First-principles data

crystal; space group; case; functional; remark; result
amorphous Ga-Zn-O with Ga:Zn = 2:1; -; "Zn atom (with a share of the trapped electrons; neighbours O at 2.01, 2.01 and 2.23 Å; nearest metal Ga at 2.49 Å; 1.6 Å from the defect) at an O vacancy (charge 0; the missing O was bonded to 2 Ga and 1 Zn; nearest metals Zn at 1.6 Å, Ga at 1.7 Å, Ga at 2.4 Å, Ga at 3.1 Å and Ga at 3.2 Å)"; HSE06 ΔSCF on r²SCAN geometries; "not checked against measurements; a learned potential made the glass"; Zn 2p core-level shift (CLS) from the mean Zn binding energy in the pristine film 0.28 eV
w-Zn0.67Mg0.33O with 2.08% Si and 2.08% compensating vacancies on the cation sublattice; -; zero pressure, one Zn30Mg16SiO48 SQS; r²SCAN+rVV10; the same calculation in HSE06 missed its lab check; calculated E_gap (counting any defect levels) 1.5 eV
zb-ZnO:Li,B with Li on 4.17% and B on 4.17% of cation sites; -; zero pressure, one Zn44Li2B2O48 SQS; HSE06 on r²SCAN+rVV10 geometries; not checked against measurements; energy relative to the wurtzite phase 25.5 meV per formula unit
Ti in place of Si at the coincidence heterointerface of tetragonal MoSi2(110) and Si-terminated zinc-blende (3C) SiC(111); -; lowest-energy site, one solute atom per 0.71 nm², 4:9 surface unit cell match, twist angle 0.1°, SiC strain -2% and -2.3%; DFT-r2SCAN; an idealized interface, with no sites tried inside the SiC; "r_min(Ti–C) measured from the solute 2.39 Å; r_min(Ti–Si) measured from the solute 2.58 Å; r_min(Ti–Mo) measured from the solute 2.64 Å; net Bader charge of the Ti solute 1.33 e; m_Hirshfeld of the Ti solute 0.00 μB; V_Voronoi of the Ti solute 14.2 Å³"
Br/Al(111) at a coverage of 3.6 atoms/nm²; -; recoil ejection of AlBr from the surface, recoil of 3.212 eV along the outward normal given to the entire AlBr group with the ligands it shares with neighbours, 9 Al–Al and 1 Br–Al surface bonds, Al 2.66 Å beneath the top atom, cell area 0.83 nm², 0 K, one trajectory; r²SCAN molecular dynamics; -; "net potential-energy increase ΔE_p after 260.97 fs 2.57 eV; net potential-energy increase ΔE_p after 373.94 fs 2.51 eV"
Mn substituting for Si at the (211) twin boundary in C11b MoSi2; -; most stable site, one solute atom per 0.85 nm²; DFT-r2SCAN; -; "r_min(Mn–Si) measured from the solute 2.53 Å; r_min(Mn–Mo) measured from the solute 2.71 Å; net Bader charge of the Mn solute 0.62 e; m_Hirshfeld of the Mn solute 3.68 μB; V_Voronoi of the Mn solute 15.4 Å³"
baddeleyite (zirconium(IV) oxide); -; (Si_Zr + Si_Zr) complex, charge +1, spin 1/2, about C1 symmetry, nucleus: Zr with 7 O at 2.04 to 2.37 Å, 2.16 Å from the atom with the most spin; DFT-HSE06; -; "quadrupole interaction constant eQV_zz/h for zirconium-91 30.6 MHz; η_EFG 0.77; Voronoi spin population of the atom -0.005 electrons; spin-up minus spin-down s occupation in the atom's PAW sphere -0.001 electrons; d-projected spin magnetization within the atom's PAW sphere -0.004 electrons"
hydroxylated monoclinic HfO2 (-111) facet with 2.3 terminal OH and 2.3 μ-OH groups per nm²; -; "surface O atom (bonded to 3 Hf, and to Si of the adsorbate; 1.0 Å below the adsorbate-free surface's top heavy atom) beside intact adsorbed SiH3Cl, adsorption density 0.76 nm⁻²"; r²SCAN ΔSCF on r²SCAN+rVV10 geometries; "its lab check passed, but had no case like this; partly dissociated, with a bond stretched by over 18%; at best metastable, as a reacted form is lower"; "BE(O 1s) relative to E_vac of the surface prior to adsorption (single-line experimental calibration) 536.28 eV; XPS chemical shift of O 1s from the substrate component 1.07 eV; initial-state part of BE(O 1s) − BE(substrate O 1s) 0.64 eV; final-state component of the O 1s CLS (referenced to the substrate line) 0.43 eV"
the reaction NiCl2* + H* → NiCl* + HCl* on Si-terminated NiSi2(111) precovered with 7.8 H per nm²; -; 1.15 nm² cell; harmonic transition-state theory on r²SCAN+rVV10//rev-vdW-DF2; "the same calculation in rev-vdW-DF2 missed its lab check on clean surfaces' barriers; an adsorbed state may be short-lived; the layer rearranges into a higher form than its reference, and a lower one may exist"; log10 k_b (s⁻¹ per site, unit coverages) at 300 °C 4.8
the aqueous cleavage of the Mo-O bond of MoO2(OH)-OMoO2OH (a cluster model of MoO3) by HF; -; no further explicit waters, etchant at 1 mol/L, a path on which the metal first binds the new group; ωB97M-V/SMD//B3LYP-D4; "this method missed its lab check; includes the metal's uptake of water; the metal may hold too few waters; forms with a further bridge, which can be much lower, were left out"; "electronic energy change on forming the reactant complex from the isolated reactants -27.1 kJ/mol; electronic energy of the first transition state (Mo–F bond formation with hydrogen transfer) with respect to the isolated reactants 7.4 kJ/mol; electronic energy of the intermediate (bond intact, new non-water ligand on the metal) relative to separated reactants -64.3 kJ/mol; electronic energy of TS2 (Mo-O bond cleavage) relative to the separated reactants -25.6 kJ/mol; ΔE_elec of the product complex vs. separated reactants -33.3 kJ/mol"
Se_S adjacent to V_S in the same S plane, free-standing 2H-WS2 single layer; -; -; dielectric-dependent range-separated hybrid r²SCAN; such values missed their lab check; "charge-state transition level (1-/0) referenced to the VBM 2.27 eV; charge-state transition level (1-/0) under the CBM 0.66 eV; vacuum-aligned ε(0/-1) -4.16 eV"
Si2H6/β-Si3N4(0001) adsorption system, bare surface; -; adsorbed as the whole molecule, 0.67 per square nanometre; r²SCAN+rVV10; "the surface is metastable, as it has a lower form; at best metastable, as a reacted form is lower in r2SCAN+rVV10; some Bader basins are ill defined"; sum of the net atomic Bader charges over the adsorbate 0.01 e
amorphous In-Zn-O with In:Zn = 1:1; -; "O atom (neighbours Zn at 2.00 Å (which has 4 O), In at 2.12 Å (6 O), In at 2.13 Å (3 O), In at 2.25 Å (6 O); 3.93 Å from the defect) at an O vacancy holding one H (charge 0; as H on metal; the missing O was bonded to 2 In and 1 Zn; nearest metals Zn at 1.9 Å, In at 2.1 Å, In at 2.9 Å, In at 3.2 Å and In at 3.4 Å)"; LAK on r²SCAN geometries; "not checked against measurements; a learned potential made the glass; it may ionize in a larger cell; this form is never the stable one in HSE06"; "¹⁷O Fermi contact term -47.7 MHz; ¹⁷O hyperfine coupling A_xx (smallest-magnitude principal value) -39.1 MHz; intermediate-magnitude principal value of the ¹⁷O hyperfine tensor -39.2 MHz; principal ¹⁷O hyperfine coupling constant of largest magnitude -64.7 MHz"
a-SiO2/a-InGaZnO4 stack (model 2); -; "In atom (bonded to 1 N at 2.10 Å and 4 O at 2.14 to 2.18 Å; bonded to the added N; 0.1 Å into the amorphous InGaZnO4 from the interface) at an O vacancy with added N (charge 0; spin moment 1 μB; 1.8 Å into the amorphous SiO2 from the interface) in a stack"; DFT-HSE06; one small model of the interface; ground-state intrinsic atomic orbital (IAO) charge on the indium atom 1.19 e
amorphous In-Zn-O with In:Zn = 5:1; -; "In atom (neighbours O at 2.15, 2.18, 2.19 and 2.19 Å; H at 1.84 Å; nearest metal Zn at 2.86 Å; 1.84 Å from the defect) at an O vacancy holding one H (charge -1; as H on metal; the missing O was bonded to 4 In; nearest metals In at 1.7 Å, In at 2.4 Å, In at 2.4 Å, In at 2.8 Å and Zn at 3.4 Å)"; HSE06 ΔSCF on r²SCAN geometries; "not checked against measurements; a learned potential made the glass; metals trap two of the electrons, and in HSE06 such forms are almost never as stable as charge +1; without the cell's charged background, about 0.2 eV higher per unit of positive charge"; In 3d core-level shift (CLS) from the mean In binding energy in the pristine film -0.23 eV
amorphous SiO2 with 4.1 OH per nm²; -; "reaction O-H* + O-Pd(hfac)* → (O)2Pd* + Hhfac (later ligand exchange; following O-H* + Pd(hfac)2 → O-Pd(hfac)* + Hhfac; the grafted Pd is bonded to one O and one OH of the surface), 1.45 nm² cell"; HSE06-D3(BJ)//r²SCAN+rVV10; "not checked against measurements; may be largely strain; one patch of a glass that a learned potential made"; "reaction energy ΔE with the products at infinite separation 3.29 eV; E_adsorbed products − E_reactants, before desorption 1.32 eV; desorption energy of the gas-phase product 1.97 eV"
hydrolysis of the Ge–Si bond in the SiGe cluster model Ge(OH)F2-SiH3 by H2O in aqueous solution; -; 3 additional explicit water molecules, pure water, associative mechanism; ωB97M-V/C-PCM//B3LYP-D4; "this method missed its lab check; ωB97M-V's barriers for Ge and SiGe are far above those from measured etch rates"; "effective activation Gibbs energy at 25 °C (maximum rise above the lowest preceding minimum, reactants included) 198.0 kJ/mol; lg(k/s⁻¹) per bond from Eyring theory in pure H2O at 25 °C -21.9"
bare Cu(110) surface; -; ordered monolayer of the thiol C6H6S (R-SH → RS* + ½ H2, R = phenyl), coverage 4.46 molecules nm⁻², 2 per surface cell; BEEF-vdW on rev-vdW-DF2 geometries; "this kind of calculation missed its lab check; without the metal adatoms that real thiolates bind; such changes were mostly too negative; a thicker slab binds a little more weakly"; change in work function after coating (Δφ) -0.49 eV
the reaction Ru(CO)4* + O* → Ru(CO)3* + CO2* on Ru(0001) precovered with 5.0 O per nm²; -; 1.59 nm² cell; RPBE//rev-vdW-DF2; "a ligand is bound by another atom than usual; the barrier may be too low, as DFT didn't follow the whole path; DFT didn't follow the whole path"; ΔE‡ from the separately adsorbed reactants 1.59 eV
decomposition of adsorbed CCCHCHCC to adsorbed CCHCHCC and adsorbed atomic carbon on the Rh(100) surface; -; -; harmonic transition-state theory on rev-vdW-DF2; this method missed its lab check on barriers; "log10 of the rate constant of the forward reaction in s⁻¹ at 200 °C 0.1; log10 of the rate constant of the forward reaction in s⁻¹ at 300 °C 2.5; log10 of the rate constant of the forward reaction in s⁻¹ at 400 °C 4.2; log10 k_b (s⁻¹ per site, unit coverages) at 300 °C -0.1"
W in place of Ti at the head-to-tail 90° domain wall on (101) in tetragonal PbTiO3; -; charge +2, defect at (0.5, 0.5, 0.5) of the non-polar parent's cell, one defect per 89 Å² of wall; r²SCAN+rVV10; "not checked against measurements; the periodic cell distorts the wall's potential step; uncorrected for its images' field, which can attract the wall; a lower bound"; "overall DW propagation barrier across the defect site (easier direction) 0.161 eV; E_a for domain-wall motion past the defect (overall, hard direction) 0.265 eV"
tetragonal Ru2Al3; I4/mmm; Sn diffusion by exchange with a vacancy, starting from Sn_Ru + V_Ru, lowest-energy pair with Sn moved to the Al site; DFT-r2SCAN; -; "QTAIM charge of Sn in the ground-state configuration -0.85 e; m_Sn, lowest-energy state 0 μB; relaxation volume in the lowest-energy state 9.7 Å³; d_min(Sn-Ru) in the lowest-energy configuration 2.60 Å; d_min(Sn-Al) in the lowest-energy configuration 2.70 Å"
reaction Co(EtCp)2* + H* → Co(EtCp)* + EtCpH* on Co/Si-terminated CoSi2(110); -; EtCpH: 1-ethylcyclopentadiene; rev-vdW-DF2; DFT didn't follow the whole path; "d_TS(Co-C), breaking bond 2.01 Å; C–H distance in the transition state, forming bond 2.88 Å; absolute value of the transition-state imaginary frequency, frozen slab 45 1/cm; net atomic Bader charges summed over the adsorbate in the transition state -0.69 e; zero-point vibrational energy correction to the forward reaction barrier -0.13 eV"
reaction Mo(CH3NCH2)(N(CH3)2)* → Mo(N(CH3)2)* + CH3NCH2* on Si-terminated Mo5Si3(110); -; -; harmonic transition-state theory on RPBE//rev-vdW-DF2; -; "log10 of the rate constant of the forward reaction in s⁻¹ at 200 °C 2.9; log10 of the rate constant of the forward reaction in s⁻¹ at 300 °C 4.8; log10 of the rate constant of the forward reaction in s⁻¹ at 400 °C 6.0; log10 k_b (s⁻¹ per site, unit coverages) at 300 °C 1.6"
amorphous In-Zn oxide (In:Zn = 1:3); -; "In atom (bonded to 6 O; 3.95 Å from the defect) at interstitial H (charge -1; as H on metal; nearest metals Zn at 1.6 Å, Zn at 1.7 Å, Zn at 2.0 Å, Zn at 2.6 Å and Zn at 3.4 Å)"; DFT-r2SCAN; "not checked against measurements; a learned potential made the glass; usually not the lowest form at this charge; without the cell's charged background, about 0.2 eV higher per unit of positive charge; with the core hole its sign may differ"; "ΔE_B(In 1s, initial state) with respect to the pristine-film In average -0.19 eV; initial-state In 1s core-level binding energy shift relative to the same atom in the defect-free structure -0.01 eV"
H interstitial in 4:1:1 (In:Ga:Sn) amorphous In-Ga-Sn oxide; -; average of all samples; HSE06 + transition-state theory with r²SCAN prefactors; "a learned potential made the glass; the activation energy is too high, to judge by measurements on In-Ga-Zn oxides"; activation energy E_a for diffusion of the defect with charge +1 between 100 and 400 °C 1.35 eV
clean Ge(100)-p(2×2) (buckled dimers) + 0.8 HBr/nm²; -; recoil ejection of GeBr from the surface, recoil: 7.327 eV to whole GeBr, direction: outward normal, Ge-Ge bonds to surface: 3, depth of group's Ge below highest atom: 2.23 Å, cell: 1.28 nm², temperature: 0 K, one trajectory; r²SCAN molecular dynamics; -; "GeBr center-of-mass kinetic energy along the surface normal at 18.39 fs 6.51 eV; GeBr center-of-mass kinetic energy along the surface normal at 35.99 fs 5.06 eV; GeBr center-of-mass kinetic energy along the surface normal at 57.99 fs 3.81 eV; GeBr center-of-mass kinetic energy along the surface normal at 82.19 fs 2.89 eV; GeBr center-of-mass kinetic energy along the surface normal at 108.59 fs 2.17 eV; GeBr center-of-mass kinetic energy along the surface normal at 141.59 fs 1.50 eV"
acid hydrolysis of the Si-O bond in Si(OH)3-OH by aqueous H3O⁺; -; with 6 extra explicit water molecules and 1 M etchant, via an associative route; ωB97M-V/SMD//B3LYP-D4; "this method missed its lab check; probably too high, as the hydronium must stay beside the bond"; "electronic energy change on forming the reactant complex from the isolated reactants -51.9 kJ/mol; electronic energy of the first transition state (Si–O bond formation with hydrogen transfer) with respect to the isolated reactants 2.9 kJ/mol; ΔE_el (separated reactants → INT1 adduct) -16.5 kJ/mol; second-step (H transfer) transition-state electronic energy relative to the reactants at infinite separation -6.6 kJ/mol; INT2 (adduct) electronic energy relative to infinitely separated reactants -16.1 kJ/mol; electronic energy of the third transition state (Si–O bond breaking) with respect to the separated reactants -6.9 kJ/mol"
gaseous InMe2I; -; name: iododimethylindium; binary-encounter-Bethe (BEB) theory on G0W0 levels//ωB97X-D3(BJ); not checked against measurements; "Maxwellian electron-impact ionization rate coefficient at T_e = 2 eV 8.4e-16 m³/s; Maxwellian electron-impact ionization rate coefficient at T_e = 3 eV 5.7e-15 m³/s; Maxwellian electron-impact ionization rate coefficient at T_e = 5 eV 3.1e-14 m³/s; Maxwellian electron-impact ionization rate coefficient at T_e = 10 eV 1.4e-13 m³/s"
hydroxylated MgO(111), with 13.1 bridging OH per nm²; -; recoil ejection of Mg from the surface, outward normal impulse on the magnesium atom, bound to the surface via 6 oxygen neighbors and recessed 2.02 Å from the highest atom, recoil energy 22.13 eV, one trajectory in a 0.91 nm² cell at 0 K; r²SCAN molecular dynamics; -; surface-normal KE of Mg (t = 85.83 fs) 2.69 eV
bare GaAs(110); -; F atom (bonded to Ga of the surface) of reacted F2 (split into F (on As) and F (on Ga)), coverage 0.74 per nm²; r²SCAN on r²SCAN+rVV10 geometries; other products may be lower; "Bader effective charge of fluorine in the ground state -0.74 e; Bader charge on F in the core-hole state, including the charge of the hole 0.00 e; Bader electrons gained by the adsorbate upon core-hole creation (overestimates the charge transfer) 0.25"
2H-moly disulfide; -; Re_Mo center, M_tot = 0 μ_B at q = +1, M_tot = 1 μ_B at q = 0; HISS; "probably too deep; this method missed its lab check"; "charge-state transition level (0/1+) referenced to the VBM 0.90 eV; charge-state transition level (0/1+) under the CBM 0.43 eV"